First-principles data

Compound; Symmetry; System; Theory; Result
YCoMnF7; Cc; -; r²SCAN+U; calculated minimum vertical gap between the valence and conduction bands 3.84 eV
Mo₃Sn₂O₈; R3m; spin-paired calculation; r²SCAN+rVV10; calculated minimum vertical gap between the valence and conduction bands 1.35 eV
Al₂ScYO₆; C2/c; -; HSE06; calculated minimum vertical gap between the valence and conduction bands 6.77 eV
monoclinic CuF₂; -; -; r²SCAN+rVV10; calculated minimum vertical gap between the valence and conduction bands 1.52 eV
BaCu2O3; I41/amd; -; HSE06; "calculated minimum vertical gap between the valence and conduction bands 2.73 eV; calculated band gap with SOC 2.73 eV"
VHfAlO₆; P2/c; -; r2SCAN; calculated minimum vertical gap between the valence and conduction bands 1.38 eV
YZrO2N; P63cm; -; HSE06; "calculated minimum vertical gap between the valence and conduction bands 3.23 eV; calculated band gap with SOC 3.20 eV"
K2LiIrH6; P-3m1; -; HSE06; "calculated minimum vertical gap between the valence and conduction bands 4.69 eV; calculated band gap with SOC 4.30 eV"